Computed values

antipolar orthorhombic (Pbca) ZrO2 with Mg on 3.12% of the cation sites, compensating vacancies on 1.56% of the O sites and uncompensated vacancies on 3.12% of the O sites, stress-free, one quasi-random Zr31MgO61 cell by r2SCAN+rVV10 => mean q_B(Mg) 1.77 e, mean q_B(Zr) 2.61 e, mean q_B(O) -1.35 e